We ran r2SCAN meta-GGA on diffusion of the interstitial H along the Σ5 (310)[001] symmetric tilt grain boundary in L12 Al3Sc (remark: not checked against measurements) and found that its segregation energy of the defect from the Al3Sc lattice interior (negative = trapped at the boundary) is -0.74 eV.